formula & symmetry & method & remark & computed band-gap energy [eV] \\
\hline
ThGeO4 & P4/nbm & DD-r²SCANH with spin-orbit coupling & - & 7.07 \\
WB2PS3 & P-3m1 & r²SCAN+rVV10 & - & 0.29 \\
CuTmO3 & P63/mmc & HSE06 hybrid DFT & 4f levels left out & 0.00 \\
InOBr & Pmmn & HSE06 hybrid DFT & - & 3.18 \\
Sn2InNa & P212121 & r2SCAN meta-GGA & - & 0.29 \\
Ba4K2S5 & P-3m1 & HSE06 hybrid DFT & - & 3.38 \\
GaNa5Ge2 & P21/m & DD-RSH-CAM with spin-orbit coupling & - & 0.46 \\
Nb2Ba3O8 & R-3 & r²SCAN+rVV10 & - & 5.25 \\
Ga2Ru3Ge3 & P-4n2 & r2SCAN meta-GGA & - & 0.37 \\
La2LuCl9 & P63/m & HSE06 hybrid DFT & - & 5.63 \\
Mg4P2Te & R-3m & HSE06 hybrid DFT & - & 1.72 \\
MnKHO & Cc & HSE06 hybrid DFT & - & 3.36 \\
KGaSiO4 & P63 & GGA-PBE & - & 3.87 \\
double perovskite MnCoNd2O6 & - & r²SCAN+U & 4f levels left out & 1.70 \\
PuCm2O5 & R-3m & HSE06 hybrid DFT & - & 3.02 \\
Sc2Be3S6 & P2/m & DD-r²SCANH & - & 2.68 \\
Cd7Pt2Gd & Pmmm & r2SCAN meta-GGA & - & 0.00 \\
defect chalcopyrite Al2HgTe4 & - & HSE06 with spin-orbit coupling & - & 1.68 \\
Na2LiCuSe2 & Ibam & GGA-PBE & - & 0.86 \\
Al2Pt3Ce & P6/mmm & GGA-PBE & - & 0.00 \\
SrHgHf2O6 & R32 & HSE06 hybrid DFT & - & 3.23 \\
NiCs4O2Br3 & C2/m & r²SCAN+U & - & 2.03 \\
SnPb3Te4 & P4/mmm & HSE06 hybrid DFT & - & 0.71 \\
LiOH & P4122 & optB86b-vdW & - & 4.59 \\
Cd2AlPN4 & P-42m & r²SCANh & - & 1.72 \\
SnLa3Li3Si2 & P-62m & r2SCAN meta-GGA & - & 0.00 \\
MgTl2O4 & Fd-3m & HSE06 hybrid DFT & - & 1.76 \\
InLi5Te4 & I-4 & HSEsol & - & 2.73 \\
Fe3Mn5K4As8 & C222 & r2SCAN meta-GGA & - & 0.00 \\
Rh2CoHf3As3 & P3m1 & r2SCAN meta-GGA & - & 0.97 \\
LiMg3PbBi & Pmm2 & r2SCAN meta-GGA & - & 0.31 \\
PdCs2GeCl6 & Fm-3m & r²SCAN+rVV10 & - & 0.07 \\